Crystal; Symmetry; System; Theory; Remark; EA [eV]; experiment
AlBN2; -; 2D sheet; HSE06 hybrid DFT; -; 1.65; -
Al2Si2O7; -; (001) surface slab, thickness ≈ 9 Å, indices referred to the ordered cell, In substituted for the outermost Al; PW91; -; 2.79; -
(11-20)-oriented Mg2CdZnO4 surface; P3m1, trigonal; 5.0 Å thick; PBE+D3; -; 3.82; -
HfSiO4; I41/amd; (110) surface, 7.0 Å film; DFT (PBE); -; 3.61; -
(110)-oriented GaSb surface; -; 4.4 Å thick; revPBE; -; 3.79; electron affinity 4.06 eV (single crystal, (110) face, photoelectric threshold minus gap)
(11-20)-oriented HgZnSeTe surface; P3m1, trigonal; 4.3 Å thick; HSE06+D3(BJ); -; 3.41; -
(001)-oriented tetragonal LaNbO4 surface; -; 5.7 Å thick; DFT (PBE); -; 2.55; -
InS; R3m, rhombohedral; 2D sheet, 1 layer thick; DFT-LDA; -; 4.91; -
Bi3Sb3Se8S; -; 2D sheet; PBEsol+D3(BJ); -; 5.11; -
CdGeAs2; -; (110) film, about 8 Å thick (on the ordered crystal's own axes), with Bi for the outermost As; r2SCAN meta-GGA; -; 4.05; -
(11-20)-oriented CdGeN2 surface; P3m1, trigonal; 6.6 Å thick; DFT (PBEsol); -; 4.95; -
PbSnO2; P4mm, tetragonal; 2D sheet, 1 layer thick; r2SCAN meta-GGA; doubtful; 2.98; -